{"compound": "KBa7Sc4Nb4O24", "space_group": "P-43m", "system": "(310) surface", "method": "DFT (PBEsol)", "surface energy per unit area [J/m^2]": 1.18}
{"compound": "monoclinic Na₂Si₂O₅", "space_group": "#13", "method": "r2SCAN+rVV10, with faces that a learned potential relaxed and DFT didn't", "nanoparticle formation energy ΔE_f at a size of 5 nm, using slab models relaxed only with a machine-learned interatomic potential [eV per atom]": -2.668}
{"compound": "tetragonal thorium aluminum carbide ThAl₄C₄", "space_group": "#79", "method": "DFT (r2SCAN)", "B_0 [GPa]": 158}
{"compound": "CuAu-ordered InGaSb₂", "observed": "Ga0.5In0.5Sb (alloy, F-43m): band gap 0.43 eV", "method": "hybrid DFT (HSE06)", "calculated band gap [eV]": 0.39}